| crystal | space group | functional | electronic dielectric permittivity εel (r2SCAN meta-GGA) |
|---|---|---|---|
| trigonal NaCaLuF6 | P3 | DFT-r2SCAN | 2.31 |
| tetragonal Ag2CdSiSe4 | I-42m | DFT-r2SCAN | 7.22 |
| Ga3AlSb4 | P-43m | DFT-r2SCAN | 13.64 |
| La4Mg3O9 | Cc | DFT-r2SCAN | 4.12 |
| orthorhombic CaYAlO4 | Cmcm | DFT-r2SCAN | 3.84 |
| orthorhombic SrTeO4 | Pbcn | DFT-r2SCAN | 3.14 |
| monoclinic Y2O2(O2) | C2/m | DFT-r2SCAN | 3.90 |
| orthorhombic LaSI | Pbca | DFT-r2SCAN | 5.53 |
| monoclinic BaGa2As2 | P21/c | DFT-r2SCAN | 11.41 |
| tetragonal MgHgTe2 | I-42d | DFT-r2SCAN | 7.62 |
| HfGeO4 | I41/a | DFT-r2SCAN | 4.34 |
| monoclinic Y2Mo3O12 | C2/c | DFT-r2SCAN | 4.08 |
| orthorhombic Y3AlO6 | Cmc21 | DFT-r2SCAN | 3.69 |
| RbCu2I3 | Pnma | DFT-r2SCAN | 3.96 |
| LiCu7Ga8O16 | P1 | DFT-r2SCAN | 5.50 |
| AgMg2AlTe4 | I-42m | DFT-r2SCAN | 6.06 |